Simulation summary

[LDA on r2SCAN+rVV10 geometries] freestanding (010)-oriented Hf0.5Zr0.5O2 thin film 6 cation layers thick, cut from the ferroelectric orthorhombic Pca2_1 phase, unpassivated surfaces, +3% equibiaxial strain, polar direction c, Hf and Zr ordered in alternate layers (remark: not checked against measurements; it may have no barrier to the lower form; only metastable): surface energy σ (mean of both faces, relative to the equally strained crystal) = 1.8 J/m2, ΔE vs. unstrained bulk m-phase (P21/c) = 695.5 meV per cation, absolute difference in E_vac between the top and bottom surfaces = 0.00 eV